{"compound": "monoclinic Al2 Ga1 In2 N6 Sc1", "space_group": "Cm, #8", "method": "r2SCAN0", "remark": "doubtful: it includes the strain energy of another functional's geometry", "energy of mixing from ScIn2Ga3N6 and ScIn2Al3N6 in the Cm structure [meV/atom]": -5.727}